Simulation summary

PaRu2Al (Fm-3m)
functional: DFT (r2SCAN)
shear modulus: 39 GPa
Young's modulus: 110 GPa

LiCs₂SbBr₆ (Fm3̄m)
functional: r²SCAN+rVV10
shear modulus: 12.1 GPa
Young's modulus: 31 GPa

gadolinium scandium nitride (GdSc₄N₅) (C2/m)
functional: DFT (r2SCAN)
shear modulus: 147 GPa
Young's modulus: 352 GPa

scandium beryllium silicide (ScBeSi) (P6₃/mmc)
functional: DFT (r2SCAN)
shear modulus: 90 GPa
Young's modulus: 210 GPa

ZrCoSi3 (Cmmm)
functional: DFT (PBE)
shear modulus: 92 GPa
Young's modulus: 231 GPa

aluminum tantalum oxide (AlTaO₄) (I4₁md)
functional: DFT (r2SCAN)
shear modulus: 129.3 GPa
Young's modulus: 328 GPa

Zr2TiB6 (P6/mmm)
functional: DFT (r2SCAN)
shear modulus: 240.6 GPa
Young's modulus: 544 GPa

Ti₂Th₂Sb₂O₃ (I4/mmm)
functional: DFT (r2SCAN)
shear modulus: 63 GPa
Young's modulus: 161 GPa

LiGd2BeAl2 (C2/m)
functional: DFT (r2SCAN)
shear modulus: 44.1 GPa
Young's modulus: 107 GPa

manganese aluminum fluoride (MnAlF₅) (Cmcm)
functional: r²SCAN+U
shear modulus: 41 GPa
Young's modulus: 109 GPa

barium neodymium nickel oxide (BaNd₂NiO₅) (Immm)
functional: DFT (PBE)
shear modulus: 55 GPa
Young's modulus: 143 GPa

ZrBe2 (Fd-3m)
functional: DFT (r2SCAN)
shear modulus: 90 GPa
Young's modulus: 212 GPa

GdZrSb (I4/mmm)
functional: DFT (r2SCAN)
shear modulus: 37 GPa
Young's modulus: 95 GPa

Li4EuNbN4 (P2/m)
functional: DFT (r2SCAN)
shear modulus: 93.6 GPa
Young's modulus: 220 GPa

hafnium rhenium silicide (HfReSi) (P6̄2m)
functional: DFT (PBE)
shear modulus: 135 GPa
Young's modulus: 336 GPa

CaIrIn (Pnma)
functional: DFT (r2SCAN)
shear modulus: 30 GPa
Young's modulus: 82 GPa